hybrid DFT (HSE06) run on Ho(TeO3)Cl (Pnma), (010) surface, ending in O over HoTeOCl, from the bulk band edges (remark: 4f levels left out) finished: EA = 2.9 eV
r2SCAN with HSE06 band edges run on FeSi-type RuSi, V_{Si} center (remark: further charges may be stable) finished: number of unpaired electrons (q = -1) = 1, number of unpaired electrons (q = -3) = 1
DFT (r2SCAN) run on Sc₆IrTe₂ (P6̄2m, #189), (112̄0) facet, Sc-terminated, with 2 Sc and IrTe₂ beneath and, on the other side, Sc-terminated, with 2 Sc beneath finished: average surface energy = 0.92 J/m2, average isotropic surface stress (positive = tensile) = 0.0 N/m
DD-RSH-CAM run on wurtzite-stannite Cu₂HgSiS₄, Ni_{Cu} center finished: (0/+) CTL above the VBM = 1.93 eV, (0/+) CTL below the CBM = 0.22 eV
r2SCAN+U run on SrVₓNb₁₋ₓO₃ (x = 0.75) (Pm3̄m, #221), chemically disordered alloy finished: cell volume per atom = 12 Å^3/atom
hybrid DFT (HSE06) run on AgAuP₃ (C2/m, #12), (001) facet, terminated by a half-occupied layer of Ag, with P beneath, from the bulk band edges finished: valence band maximum below the vacuum level = 5.1 eV
r2SCAN with HSE06 band edges run on Sc₂S₃ (Fddd, #70), Al_{Sc} center, site 16g at 0.12 0.12 0.04, in the growth that favours it most finished: energy of formation for net charge +2 with the electron chemical potential at the VBM = 0.56 eV, energy of formation for net charge 0 with the electron chemical potential at the VBM = 0.41 eV
r2SCAN with HSE06 band edges run on Mg₃Si₆P₈ (P4₃32, #212), Ge_{P} center, site 8c at 0.35 0.35 0.35, in the growth that favours it most finished: energy of formation for net charge +1 with the electron chemical potential at the VBM = 1.40 eV, energy of formation for net charge 0 with the electron chemical potential at the VBM = 1.58 eV, energy of formation for net charge -1 with the electron chemical potential at the VBM = 2.26 eV
hybrid DFT (HSE06) run on ZnSc2S4 (Fd-3m), Zr on Sc's site finished: (0/+) CTL above the VBM = 1.55 eV, (0/+) CTL below the CBM = 0.02 eV
DFT (r2SCAN) run on Mn₂₃C₆ (Fm3̄m, #225), aluminum dissolved at low concentration (remark: it replaces Mn) finished: enthalpy of solution at saturation = -0.12 eV, ΔV = 2.1 Å³ per solute atom
DFT (r2SCAN) run on LaCo₂As₂ (I4/mmm, #139), (101) facet, As-terminated, with Co beneath finished: mean of the two principal surface stresses (tension positive) = 1.8 N/m
DFT (r2SCAN) run on monoclinic HfO2 (P21/c), vacancy of O next to interstitial H finished: binding energy (V_{O}²⁺ + Hᵢ⁺ → (V_{O}-Hᵢ)³⁺, energy cost of separating the pair) = -0.24 eV, binding energy (V_{O}⁰ + Hᵢ⁻ → (V_{O}-Hᵢ)⁻, energy cost of separating the pair) = 0.77 eV, binding energy (V_{O}⁻ + Hᵢ⁻ → (V_{O}-Hᵢ)²⁻, energy cost of separating the pair) = 0.67 eV
hybrid DFT (HSE06) run on Mg₂Cd₂TeSe₃ (C2, #5), (001) facet, terminated by a half-occupied layer of Se, with Mg beneath, from the bulk band edges finished: valence band maximum below the vacuum level = 6.7 eV
r2SCAN+rVV10 with HSE06 band edges run on SrCaSe₂ (P4/nmm, #129), V_{Ca} center, in the growth that favours it most finished: energy of formation for net charge +4 with the electron chemical potential at the VBM = 2.80 eV, energy of formation for net charge +3 with the electron chemical potential at the VBM = 2.16 eV, energy of formation for net charge +2 with the electron chemical potential at the VBM = 1.80 eV, energy of formation for net charge +1 with the electron chemical potential at the VBM = 2.51 eV, energy of formation for net charge 0 with the electron chemical potential at the VBM = 2.90 eV, energy of formation for net charge -1 with the electron chemical potential at the VBM = 2.92 eV
hybrid DFT (HSE06) run on HfZrO₄ (Pc, #7), Si_{Hf}–Sc_{Hf} complex, an ordered alloy (remark: the host may rearrange around Sc_Hf–Si_Hf(+1); shallow levels aren't counted) finished: upper limit of the stable charge-state range = 1 e
DFT (r2SCAN) run on ZrMnSi₂ (Immm, #71), (103) facet, terminated by a half-occupied layer of ZrSi₂, with a half-occupied layer of Mn, a half-occupied layer of ZrSi₂ and 2 Si beneath finished: mean of the two principal surface stresses (tension positive) = 1.1 N/m
DFT (r2SCAN) run on MgTiIrAl (F4̄3m, #216), (111) facet, terminated by a half-occupied layer of Mg, with Al beneath finished: work function = 3.2 eV
r2SCAN with HSE06 band edges run on stannite-type Cu₂ZnSnSe₄, Li_{Zn} center, in the growth that favours it most finished: formation energy ΔEf with the Fermi level at the center of the bandgap = 0.33 eV
DFT (r2SCAN) run on Ba₂MnZn₂As₂O₂ (I4/mmm, #139), (101) facet, MnO-terminated, with As beneath and, on the other side, As-terminated, with Zn beneath finished: average surface energy = 0.80 J/m2, average isotropic surface stress (positive = tensile) = 1.1 N/m
hybrid DFT (HSE06) run on AgAlGe₂O₆ (C2/c, #15), (110) facet, O-terminated, with Ag beneath, from the bulk band edges finished: valence band maximum below the vacuum level = 9.0 eV
DFT (r2SCAN) run on ZrV2O7 (Pa-3), V and Zr on each other's sites, charge: 0 finished: antisite pair formation energy (nearby sites) = 2.63 eV
hybrid DFT (HSE06) run on LiNbO3-type ZnSnO₃, Cr_{Sn} center finished: (+/2+) CTL above the VBM = 0.54 eV, (+/2+) CTL below the CBM = 2.60 eV, (0/+) CTL above the VBM = 0.78 eV, (0/+) CTL below the CBM = 2.36 eV, (-/0) CTL above the VBM = 1.59 eV, (-/0) CTL below the CBM = 1.55 eV
DFT (r2SCAN) run on CuSnF₆ (P1̄, #2), (101̄) facet, terminated by a half-occupied layer of F, with 2 F, CuSn, 2 F and 2 F beneath finished: energy of the lowest unoccupied surface state below the CBM = 0.72 eV, mean of the two principal surface stresses (tension positive) = 1.5 N/m
hybrid DFT (HSE06) run on bixbyite Sc₂O₃, diffusion of Sc-site Sn via Sc vacancies, q = -2 (remark: r2SCAN's value in the smaller cell, where this and the later corrections are taken, differs from the larger cell's by 0.20 eV; this method missed its lab check) finished: 3D migration barrier = 2.85 eV